Simulation summary

1. triclinic Cu2ZnSnTe3Se [#1]: HSE06 hybrid DFT integrated molar absorption coefficient of the strongest IR line at the HSE06 level 179 km/mol per formula unit, summed intensity of all IR-active modes per unit volume with the HSE06 hybrid functional 3.76 km/mol per Å³, fraction of the total IR intensity in the strongest line (HSE06) 22 %, HSE06 maximum zone-center phonon frequency without the non-analytical term correction 211 cm⁻¹